{"formula": "Ti2CaBaO6", "sg": "P4/mmm", "xc": "DFT (LDA)", "unit-cell edge length a [Å]": 3.882, "lattice parameter c [Å]": 7.743, "mass per unit volume [g cm⁻³]": 5.253, "⟨d_NN⟩ [Å]": 2.080}